Computed values

Task: estimate the r2SCAN result for TaB2 on In2AsP(110).
Answer: interfacial energy σ 1.11 J/m²

Task: estimate the r2SCAN+rVV10 result for a cubic Pt (111)/rhombohedral B6O (0001) stack.
Answer: shortest nearest-neighbour distance across the interface 2.05 Å and interface dipole Δ 0.325 eV

Task: estimate the r2SCAN+rVV10 result for P63/mmc WSe2(0001) on P-3m1 Ba5Nb4O15(0001).
Answer: ideal work of separation (W_sep) 0.384 J/m², shortest nearest-neighbour distance across the interface 3.42 Å and interface dipole Δ 0.421 eV

Task: estimate the r2SCAN+rVV10 result for Pm-3m PrCd(111) on P63mc AlN(0001)B, fit 3.
Answer: shortest nearest-neighbour distance across the interface 2.59 Å and interface dipole Δ -0.116 eV